formula; symmetry; case; functional; remark; surface energy [J/m2]
pyrite-type zinc disulfide(001) surface; -; t_film = 12.0 Å; GGA-PBE; -; 0.18
NbRu2Ti(110) surface; Fm-3m, No. 225; t_film = 6.6 Å; PET-MAD-S 1.6 (machine-learned potential); -; 2.44
Cd3S2Te(11-20) surface; P-3m1, No. 164; t_film = 8.0 Å; rev-vdW-DF2; doubtful: it includes the strain energy of another functional's geometry; 0.58
GaInN2(11-20) surface; P3m1, No. 156; t_film = 10.1 Å; GGA-PBEsol; -; 1.36
Ga2S3 (digallium trisulfide); R-3, No. 148; (11-20) surface, t_film = 9.3 Å; RPBE+D3; doubtful: it includes the strain energy of another functional's geometry; 0.22
GeO4Si(100) surface; Cmmm, No. 65; t_film = 12.1 Å; WC; doubtful: it includes the strain energy of another functional's geometry; 1.41
beta-caesium chloride(001) surface; -; t_film = 3.5 Å; CHGNet 0.3.0 (machine-learned potential); -; 0.09
NaCl-type baria(001) surface; -; t_film = 8.4 Å; r²SCAN+D3(BJ); -; 0.56
cubic GeTe; Fm-3m; (100) surface, 18.0 Å film; MACE-MPA-0 (machine-learned potential); doubtful: the cells may differ in a second way, such as a distortion that only some of them made, so their differences needn't come from the stated change; 0.07
Hf2MgO5(001) surface; Cmcm, No. 63; t_film = 5.2 Å; LDA; doubtful: it includes the strain energy of another functional's geometry; 2.21
Ge3LaRh(100) surface; I4mm, No. 107; t_film = 8.8 Å; GGA-PBEsol; -; 1.14
marcasite-type nickel diantimonide(010) surface; -; t_film = 12.7 Å; r²SCAN; doubtful: it includes the strain energy of another functional's geometry; 0.85
CuBiSCl2; Cmcm; (100) surface, 6.0 Å film; PBEsol+D3; doubtful: it includes the strain energy of another functional's geometry; 0.74
B3V2(001) surface; Cmcm, No. 63; t_film = 8.9 Å; r²SCAN; doubtful: it includes the strain energy of another functional's geometry; 3.70
Pb5Se4Te(110) surface; C2/m, No. 12; t_film = 8.2 Å; PET-OMat-S (machine-learned potential); -; 0.30
RuCoGeSi; P21; (001) surface, 14.1 Å film; MACE-MPA-0 (machine-learned potential); -; 1.79
ZrHf3O8; Cmmm; (010) surface, 3.5 Å film; GGA-PBE; -; 1.92
hexagonal molybdenum monophosphide(11-20) surface; -; t_film = 8.1 Å; GGA-PBEsol; doubtful: it includes the strain energy of another functional's geometry; 2.73
Si3CGe2; I-4m2; (100) surface, 7.2 Å film; LDA; doubtful: it includes the strain energy of another functional's geometry; 1.21
WC-type niobium(III) nitride(11-20) surface; -; t_film = 10.2 Å; LDA; -; 3.39
GeMoSi(110) surface; I4mm, No. 107; t_film = 9.2 Å; GGA-PBEsol; -; 2.17
zinc-blende CdTe; F-43m; (110) surface, 9.2 Å film; revPBE+D3; doubtful: it includes the strain energy of another functional's geometry; 0.40
Na2HgO2; I4/mmm; (100) surface, 5.2 Å film; GGA-PBE; -; 0.63
AgAs2LaZn(11-20) surface; P3m1, No. 156; t_film = 4.3 Å; GGA-PBEsol; -; 0.71